Formula & Theory & Interface separation energy [J/m²] & Minimum interfacial distance [Å] & Interfacial dipole [eV] \\
\hline
SrBi2O4(100) (C2/m)/Li3N(10-10) (P6/mmm) junction & r2SCAN+rVV10 & 0.45 & 2.02 & -0.06 \\